Calculated properties

formula, symmetry, case, method, remark, result
rorisite (CaFCl), P4/nmm, -2.4% biaxial strain in the (001) plane, PBEsol, without LO-TO splitting, ω_max(Γ) 355 cm⁻¹
Mn5Si2Al, I4/mmm, -, HSE03, doubtful: it relaxed to a cell whose proportions differ from the given one's by over 8%, mean atomic volume 15 Å^3/atom